AgHg2S4Tl (I-42m), Al incorporated on the Hg sublattice (Al_Hg), 1 of 8 replaced; PET-OMat-S+D3(BJ) (machine-learned potential); energy of substitution: -2.25 eV
Ag2BaGa2Mg2 (R-3m), (10-11) surface, 7.8 Å thick film; r2SCAN; mean nearest-neighbour distance: 2.767 angstrom; film thickness measured between the outermost atomic centers: 7.300 angstrom; shortest interatomic distance: 2.571 angstrom
UCrO4 (P21/c), (001) surface, 10.7 Å film; PBEsol+SOC; valence band maximum below the vacuum level: 3.51 eV
CaPd2Sn, (001) film, about 11 Å thick (on the ordered crystal's own axes), with Sr for the outermost Ca; r2SCAN; computed electronic band gap: 0.00 eV
CoCu2Ni (R-3m); MACE-MPA-0 (machine-learned potential); incompressibility: 165 GPa
KRbS4Sc2 (P-6m2), Ca incorporated on the Sc sublattice (Ca_Sc), 1 of 8 replaced; HSE06 (remark: doubtful: a missing or small moment may come from starting with too little spin, or none); total spin magnetic moment of the cell: 0.000 Bohr magnetons; largest single-site spin moment (m_max): 0.000 Bohr magnetons
Ca6SeTe5 (C2/m); PBEsol (remark: without LO-TO splitting); highest-frequency Γ mode without LO–TO splitting: 228 1/cm
AsClTe (P6_3mc), nanosheet, 1-layer-thick film; PET-OMat-S+D3(BJ) (machine-learned potential); E_form: -0.35 eV per atom
Cl4F2KRe (I4/mmm); PBEsol; average volume per atom: 33.0 Å^3/atom
CsAuNH3 (C2/c); PBEsol; lattice parameter along the a axis: 7.724 angstrom; b-axis length: 6.791 angstrom; lattice parameter c: 16.04 angstrom
BaNiCu2 (R-3m), Zn substituting for Cu, 1 in 16; r2SCAN+rVV10; near-Fermi-level density of states (DOS, window half-width ≈ 0.4 eV): 0.606 states/eV per atom
Hf2CuZn6 (P-3m1), neutral Zn-on-Hf antisite, 27-atom cell, from the pure elements; PET-OMat-S (machine-learned potential); defect formation enthalpy ΔH_f: 1.04 eV
germanium diiodide (GeI2) (P6_3mc), nanosheet, 1-layer-thick film; HSE06; valence band maximum below the vacuum level: 6.29 eV
BiCuTe3 (Cmc2_1); PET-OMAD-S+D3(BJ) (machine-learned potential); E_form: 0.01 eV per atom
Hf2S4Se2Zr (Cm); PBEsol; hole eff. mass (directional harmonic avg.): 0.299 m_e
FeNi6 (Immm); r2SCAN (remark: doubtful: it includes the strain energy of another functional's geometry); E_form: -0.04 eV per atom
LiSb3O4Cl2 (Amm2); r2SCAN+rVV10; CBM effective mass: 0.56 m_e
Ag5Lu (C2/m); r2SCAN; average volume per atom: 18.6 Å^3/atom
BaSrCu2Si2 (P-3m1), (11-20) surface, 8.2 Å film; LDA; near-Fermi-level density of states (DOS, window half-width ≈ 0.2 eV): 0.828 states/eV per atom
Ca2GaLaN (Cmmm); PET-MAD-S 1.6 (machine-learned potential); average volume per atom: 23.7 Å^3/atom
Al5Co2CuRu2 (P4/mmm); HISS (remark: doubtful); near-Fermi-level density of states (DOS, window half-width ≈ 0.2 eV): 0.170 states/eV per atom
Cs2Pt3Te4 (Fmmm), neutral vacancy on the Cs sublattice (V_Cs), supercell size: 36 atoms, reference: pure elements; HSE06 (remark: doubtful: it includes the strain energy of another functional's geometry); defect formation enthalpy ΔH_f: 2.57 eV
Ru9Zn7Sb8 (Fm-3m), Mg substituting for Zn (8-fold site), 1 in 7; PBEsol; energy of substitution: 0.61 eV
GeSiSn2 (Pm), (010) surface, slab thickness 10.6 Å, H-passivated; LDA; electron affinity χ: 3.62 eV